Calculated properties

Within r2SCAN meta-GGA, ordered Ba0.5Ca0.5Ge in Pnma, orthorhombic is found to have a permittivity at 633 nm (ε1) of 13 and a permittivity at 633 nm (ε2) of 12.

RhGeTe in Pbca, orthorhombic was studied in r2SCAN meta-GGA, where its mean Bader basin volume (Rh) equals 17.7 Å³, its mean Bader basin volume (Ge) equals 16.5 Å³ and its mean Bader basin volume (Te) equals 25.4 Å³.

Within r2SCAN meta-GGA, Ni3Pd5 in Cmmm is found to have a mean Bader basin volume (Ni) of 11.0 Å³ and a mean Bader basin volume (Pd) of 15.0 Å³.

Within HSE06 hybrid DFT, Si2NCl5 in P21/c, monoclinic is found to have a computed band gap of 6.75 eV.